Computed values

Q: What does PBEsol give for CaMgO2 (P4/mmm, #123)?
A: The ΔH_mix relative to CaO (Fm-3m) and MgO (Fm-3m) is 150.1 meV per atom.